r²SCAN+U predicts that CdCrF<sub>6</sub> (space group R-3, rhombohedral) has a conduction-band density-of-states effective mass of 8.2 m_0, a N<sub>C</sub> (300 K) of 5.9e+20 per cm³, a splitting between the lowest CB and the next like-spin CB of 2.61 eV, a separation between E<sub>c</sub>↑ and E<sub>c</sub>↓ of 1.54 eV, an effective mass of holes of 8.6 m_0 and a DOS effective mass m*<sub>DOS</sub> (holes) of 12 m_0. r²SCAN+rVV10 predicts that Cs3HoEr2Te6 (space group C2/m) has a hole effective mass along b of 0.37 m_0, a hole effective mass along a of 0.37 m_0 and a m<sub>h</sub>* (⊥ ab plane) of 2.8 m_0. DFT-r2SCAN gives Ti<sub>2</sub>NbNi<sub>2</sub>Zn<sub>2</sub> (space group R-3m, rhombohedral) a density of states at the Fermi level of 0.64 per eV per atom. DFT-r2SCAN gives HfPdCu<sub>2</sub> (space group Pmmn, orthorhombic) an average interband ε₂ between 800 and 2500 nm of 28. DFT-r2SCAN predicts that CuPdF<sub>4</sub> (space group P2<sub>1</sub>/c, monoclinic) has a stiffness matrix element C<sub>46</sub> of -8.6 GPa. r²SCAN+rVV10 gives CdAsBr (space group P21/m) an electron effective mass of 0.26 m_0. DFT-r2SCAN gives Hf2WAl (space group P4/mmm) a density of states at the Fermi level of 0.47 per eV per atom. DFT-r2SCAN gives CaPt<sub>5</sub>Ga<sub>2</sub> (space group Immm, orthorhombic) an E<sub>f</sub> of -0.7 eV/atom. DFT-r2SCAN gives Ni9Al2Sn (space group P4/mmm) a μ_Al of -0.03 μ_B. r²SCAN+rVV10 predicts that Ca3Pt (space group Cmcm) has an average Bader volume of Ca of 22.0 Å3 and an average Bader volume of Pt of 54.9 Å3. r²SCAN+rVV10 gives K2NbI2Br4 (space group C2/m) a shortest Nb–Br bond length of 2.54 Å, a shortest Nb–I bond length of 2.81 Å and a shortest K–Br bond length of 3.43 Å. r²SCAN with spin–orbit coupling predicts that Y<sub>3</sub>ScS<sub>6</sub> (space group P2<sub>1</sub>/m, monoclinic) has a r2SCAN-calculated gap including spin-orbit effects of 1.32 eV.